Calculated properties

| crystal | system | method | remark | result |
|---|---|---|---|---|
| non-crystalline In-Ga oxide of metal composition In:Ga = 2:1 | O atom (neighbours Ga at 1.96 Å (which has 5 O), In at 2.08 Å (6 O), In at 2.08 Å (5 O); 2.61 Å from the defect) at an O vacancy holding one H (charge +1; as H on metal; the missing O was bonded to 4 In; nearest metals In at 2.2 Å, In at 2.2 Å, In at 2.4 Å, In at 2.6 Å and In at 3.6 Å) | r²SCAN | such values missed their lab check; a learned potential made the glass | NQCC C_Q for ¹⁷O 5.07 MHz; asymmetry ηQ of the quadrupole coupling tensor 0.10 |
| amorphous phase of In-Ga-Zn-O with 1:2:1 cation stoichiometry | O atom (bonded to 1 In, 1 Ga and 2 Zn; 3.84 Å from the defect) at an O vacancy (charge +2; the missing O was bonded to 1 In and 2 Zn; nearest metals Zn at 2.0 Å, In at 2.0 Å, Zn at 2.1 Å, Ga at 3.5 Å and In at 3.7 Å) | r²SCAN | such values missed their lab check; a learned potential made the glass; includes a lasting rearrangement of the glass | NQCC C_Q for ¹⁷O 1.04 MHz; asymmetry ηQ of the quadrupole coupling tensor 0.77 |
| amorphous phase of In-Ga-Zn-O with 1:3:6 cation stoichiometry | O atom (bonded to 2 Ga and 2 Zn; 2.59 Å from the defect) at an O vacancy holding one H (charge -1; as H on metal; the missing O was bonded to 1 Ga and 3 Zn; nearest metals Zn at 1.7 Å, Ga at 1.8 Å, Zn at 2.1 Å, Zn at 2.1 Å and Ga at 3.4 Å) | r²SCAN | such values missed their lab check; a learned potential made the glass; it may ionize in a larger cell; metals trap two of the electrons, and in HSE06 such forms are almost never as stable as charge +1 | NQCC C_Q for ¹⁷O -2.42 MHz; asymmetry ηQ of the quadrupole coupling tensor 0.23 |
| amorphous In-Zn oxide (In:Zn = 1:2) | O atom (bonded to 2 In and 2 Zn at 1.94 to 2.34 Å), defect-free, quenched sample 6 | r²SCAN with semicore states | such values missed their lab check; a learned potential made the glass | NQCC C_Q for ¹⁷O -2.08 MHz |
| a-In2O3 | O atom (bonded to 4 In; 3.62 Å from the defect) at interstitial H (charge -1; as H on metal; nearest metals In at 1.9 Å, In at 2.1 Å, In at 2.9 Å, In at 3.3 Å and In at 3.4 Å) | HSE06 on r²SCAN geometries | such values missed their lab check; a learned potential made the glass; usually not the lowest form at this charge | NQCC C_Q for ¹⁷O 3.10 MHz |
| amorphous In-Ga-Zn oxide (In:Ga:Zn = 3:2:1) | O atom (bonded to 1 In and 2 Ga at 1.80 to 2.17 Å), defect-free, quenched sample 7 | r²SCAN with semicore states | such values missed their lab check; a learned potential made the glass | NQCC C_Q for ¹⁷O 4.28 MHz |
| non-crystalline In-Zn oxide of metal composition In:Zn = 2:1 | O atom (bonded to 3 In; 2.75 Å from the defect) at an O vacancy holding one H (charge -1; as H on metal; the missing O was bonded to 3 In; nearest metals In at 1.7 Å, In at 2.3 Å, In at 2.5 Å, In at 3.0 Å and In at 3.0 Å) | HSE06 on r²SCAN geometries | such values missed their lab check; a learned potential made the glass; the structure isn't a minimum in HSE06; it may ionize in a larger cell; metals trap two of the electrons, and in HSE06 such forms are almost never as stable as charge +1 | NQCC C_Q for ¹⁷O 5.61 MHz |
| non-crystalline Ga-Zn oxide of metal composition Ga:Zn = 1:1 | O atom (neighbours Ga at 1.84 Å (which has 3 O), Ga at 1.90 Å (4 O), Zn at 1.96 Å (4 O); 2.84 Å from the defect) at an O vacancy holding one H (charge +1; as H on metal; the missing O was bonded to 1 Ga and 3 Zn; nearest metals Ga at 1.9 Å, Zn at 2.1 Å, Zn at 2.7 Å, Ga at 2.8 Å and Zn at 3.1 Å) | r²SCAN | such values missed their lab check; a learned potential made the glass | NQCC C_Q for ¹⁷O 5.78 MHz; asymmetry ηQ of the quadrupole coupling tensor 0.54 |
| non-crystalline In-Ga oxide of metal composition In:Ga = 1:2 | O atom (bonded to 2 In and 2 Ga at 1.87 to 2.34 Å), quenched structure 5, no defects | LAK on r²SCAN geometries | such values missed their lab check; a learned potential made the glass | NQCC C_Q for ¹⁷O -2.66 MHz |
| amorphous phase of In-Ga-Zn-O with 1:3:2 cation stoichiometry | O atom (bonded to 3 Ga; 3.36 Å from the defect) at an O vacancy (charge +2; the missing O was bonded to 2 Ga; nearest metals Ga at 1.6 Å, Ga at 2.7 Å, Zn at 2.8 Å, Ga at 3.1 Å and In at 3.5 Å) | HSE06 on r²SCAN geometries | such values missed their lab check; a learned potential made the glass; includes a lasting rearrangement of the glass | NQCC C_Q for ¹⁷O 6.73 MHz |
| non-crystalline In-Zn oxide of metal composition In:Zn = 1:5 | O atom (neighbours Zn at 1.90 Å (which has 4 O), Zn at 1.96 Å (4 O), Zn at 1.98 Å (3 O), Zn at 2.01 Å (4 O); H at 2.27 Å; 2.27 Å from the defect) at interstitial H (charge -1; as H on metal; nearest metals Zn at 1.6 Å, Zn at 1.7 Å, Zn at 2.4 Å, Zn at 2.5 Å and In at 3.1 Å) | LAK on r²SCAN geometries | such values missed their lab check; a learned potential made the glass; usually not the lowest form at this charge | NQCC C_Q for ¹⁷O 1.46 MHz; asymmetry ηQ of the quadrupole coupling tensor 0.66 |
| non-crystalline In-Ga oxide of metal composition In:Ga = 1:5 | O atom (bonded to 1 In and 2 Ga at 1.88 to 2.07 Å), quenched structure 5, no defects | LAK on r²SCAN geometries | such values missed their lab check; a learned potential made the glass | NQCC C_Q for ¹⁷O 4.97 MHz |
| amorphous phase of In-Ga-Zn-O with 1:4:1 cation stoichiometry | O atom (bonded to 2 Ga and 2 Zn; 2.94 Å from the defect) at an O vacancy (charge 0; the missing O was bonded to 1 In, 2 Ga and 1 Zn; nearest metals Ga at 1.5 Å, Zn at 1.8 Å, In at 2.3 Å, Ga at 2.8 Å and Zn at 3.1 Å) | r²SCAN | such values missed their lab check; a learned potential made the glass | NQCC C_Q for ¹⁷O 4.58 MHz; asymmetry ηQ of the quadrupole coupling tensor 0.58 |
| non-crystalline Ga-Zn oxide of metal composition Ga:Zn = 2:1 | O atom (bonded to 1 Ga and 2 Zn; to 2 Ga and 2 Zn without the defect; 3.27 Å from the defect) at an O vacancy (charge 0; the missing O was bonded to 3 Ga; nearest metals Ga at 1.3 Å, Ga at 1.8 Å, Ga at 2.9 Å, Zn at 3.4 Å and Ga at 3.5 Å) | LAK on r²SCAN geometries | such values missed their lab check; a learned potential made the glass; includes a lasting rearrangement of the glass | NQCC C_Q for ¹⁷O 4.58 MHz |
| non-crystalline Ga-Zn oxide of metal composition Ga:Zn = 5:1 | O atom (bonded to 1 Ga and 2 Zn; 3.07 Å from the defect) at interstitial H (charge +1; as a hydroxyl; nearest metals Ga at 2.3 Å, Zn at 2.3 Å, Ga at 2.6 Å, Ga at 2.7 Å and Ga at 2.8 Å) | HSE06 on r²SCAN geometries | such values missed their lab check; a learned potential made the glass; includes a lasting rearrangement of the glass | NQCC C_Q for ¹⁷O 5.75 MHz |
| amorphous In-Ga oxide (In:Ga = 3:1) | O atom (neighbours Ga at 1.93 Å (which has 5 O), In at 2.12 Å (6 O), In at 2.16 Å (6 O), In at 2.33 Å (5 O); 2.7 Å from the defect) at an O vacancy holding one H (charge +1; as H on metal; the missing O was bonded to 3 In and 1 Ga; nearest metals In at 2.1 Å, Ga at 2.2 Å, In at 2.2 Å, In at 2.5 Å and In at 3.4 Å) | LAK on r²SCAN geometries | such values missed their lab check; a learned potential made the glass | NQCC C_Q for ¹⁷O 1.78 MHz; asymmetry ηQ of the quadrupole coupling tensor 0.18 |
| non-crystalline In-Zn oxide of metal composition In:Zn = 5:1 | O atom (bonded to 3 In at 2.07 to 2.11 Å), quenched structure 6, no defects | r²SCAN with semicore states | such values missed their lab check; a learned potential made the glass | NQCC C_Q for ¹⁷O 5.96 MHz |
| amorphous phase of In-Ga-Zn-O with 5:1:3 cation stoichiometry | O atom (bonded to 2 In and 2 Zn; 3.25 Å from the defect) at interstitial H (charge -1; as a hydroxyl; nearest metals Ga at 2.3 Å, Zn at 2.4 Å, In at 2.7 Å, Zn at 2.8 Å and In at 2.9 Å) | LAK on r²SCAN geometries | such values missed their lab check; a learned potential made the glass; it may ionize in a larger cell; metals trap two of the electrons, and in HSE06 such forms are almost never as stable as charge +1; includes a lasting rearrangement of the glass | NQCC C_Q for ¹⁷O -2.59 MHz |
| non-crystalline Ga-Zn oxide of metal composition Ga:Zn = 1:2 | O atom (bonded to 1 Ga and 3 Zn at 1.84 to 2.18 Å), quenched structure 3, no defects | r²SCAN with semicore states | such values missed their lab check; a learned potential made the glass; the sign means little, as η is near 1 | NQCC C_Q for ¹⁷O 2.93 MHz |
| non-crystalline In-Zn oxide of metal composition In:Zn = 1:3 | O atom (of a hydroxyl; neighbours Zn at 2.04 Å (which has 4 O), Zn at 2.05 Å (4 O), In at 2.21 Å (6 O); H at 1.005 Å; 1.01 Å from the defect) at interstitial H (charge +1; as a hydroxyl; nearest metals Zn at 2.3 Å, Zn at 2.4 Å, In at 2.7 Å, Zn at 2.9 Å and Zn at 3.2 Å) | r²SCAN | such values missed their lab check; a learned potential made the glass; includes a lasting rearrangement of the glass | NQCC C_Q for ¹⁷O -3.79 MHz; asymmetry ηQ of the quadrupole coupling tensor 0.49 |
| amorphous phase of In-Ga-Zn-O with 5:1:6 cation stoichiometry | O atom (bonded to 3 In and 1 Ga; 3.87 Å from the defect) at an O vacancy (charge 0; the missing O was bonded to 3 In; nearest metals In at 1.5 Å, In at 2.2 Å, In at 2.6 Å, In at 3.5 Å and Zn at 3.5 Å) | HSE06 on r²SCAN geometries | such values missed their lab check; a learned potential made the glass; includes a lasting rearrangement of the glass; the sign means little, as η is near 1 | NQCC C_Q for ¹⁷O 1.85 MHz |
| amorphous phase of In-Ga-Zn-O with 1:1:2 cation stoichiometry | O atom (bonded to 1 In and 2 Zn; 2.28 Å from the defect) at an O vacancy (charge +2; the missing O was bonded to 2 In and 2 Zn; nearest metals Zn at 2.3 Å, In at 2.3 Å, In at 2.4 Å, Zn at 2.9 Å and Zn at 3.2 Å) | r²SCAN | such values missed their lab check; a learned potential made the glass; includes a lasting rearrangement of the glass | NQCC C_Q for ¹⁷O 3.29 MHz; asymmetry ηQ of the quadrupole coupling tensor 0.44 |
| amorphous phase of In-Ga-Zn-O with 2:3:1 cation stoichiometry | O atom (bonded to 2 Ga and 1 Zn; to 3 Ga and 1 Zn without the defect; 2.84 Å from the defect) at interstitial H (charge -1; as a hydroxyl; nearest metals Ga at 2.3 Å, Zn at 2.5 Å, Zn at 2.8 Å, Ga at 2.9 Å and In at 2.9 Å) | LAK on r²SCAN geometries | such values missed their lab check; a learned potential made the glass; it may ionize in a larger cell; metals trap two of the electrons, and in HSE06 such forms are almost never as stable as charge +1 | NQCC C_Q for ¹⁷O 3.51 MHz |
| non-crystalline In-Ga oxide of metal composition In:Ga = 1:1 | O atom (bonded to 3 In and 1 Ga; 3.57 Å from the defect) at an O vacancy (charge 0; the missing O was bonded to 3 In and 1 Ga; nearest metals Ga at 1.6 Å, In at 2.1 Å, In at 2.6 Å, In at 2.6 Å and Ga at 3.6 Å) | HSE06 on r²SCAN geometries | such values missed their lab check; a learned potential made the glass | NQCC C_Q for ¹⁷O -2.23 MHz |
| non-crystalline Ga-Zn oxide of metal composition Ga:Zn = 1:5 | O atom (bonded to 2 Ga and 1 Zn; 2.95 Å from the defect) at an O vacancy holding one H (charge +1; as H on metal; the missing O was bonded to 2 Ga and 1 Zn; nearest metals Ga at 1.7 Å, Zn at 2.0 Å, Ga at 2.9 Å, Zn at 3.1 Å and Ga at 3.4 Å) | HSE06 on r²SCAN geometries | such values missed their lab check; a learned potential made the glass | NQCC C_Q for ¹⁷O 5.11 MHz |
| amorphous In-Ga-Zn oxide (In:Ga:Zn = 2:1:3) | O atom (bonded to 2 In and 1 Zn at 1.97 to 2.18 Å), defect-free, quenched sample 5 | LAK on r²SCAN geometries | such values missed their lab check; a learned potential made the glass | NQCC C_Q for ¹⁷O 3.17 MHz |
| amorphous InGaZnO4 of low density (5.53 g/cm³) | O atom (bonded to 1 In and 3 Zn; 3.91 Å from the defect) at an O vacancy holding one H (charge -1; as H on metal; the missing O was bonded to 1 Ga and 2 Zn; nearest metals Zn at 1.2 Å, Zn at 1.8 Å, Ga at 1.9 Å, Zn at 3.3 Å and Ga at 3.8 Å) | r²SCAN | such values missed their lab check; a learned potential made the glass; it may ionize in a larger cell; metals trap two of the electrons, and in HSE06 such forms are almost never as stable as charge +1 | NQCC C_Q for ¹⁷O 1.78 MHz; asymmetry ηQ of the quadrupole coupling tensor 0.58 |
| amorphous phase of In-Ga-Zn-O with 3:1:1 cation stoichiometry | O atom (bonded to 2 In and 1 Ga at 1.91 to 2.28 Å), quenched structure 7, no defects | LAK on r²SCAN geometries | such values missed their lab check; a learned potential made the glass | NQCC C_Q for ¹⁷O 4.60 MHz |